Calculated properties

Formula, Space group, Case, Functional, Remark, Density of states within about 0.2 eV of the Fermi energy [states/eV per atom]
PdZn3, I4/mmm, "(100) surface, 3.7 Å film", DFT-LDA, doubtful, 0.419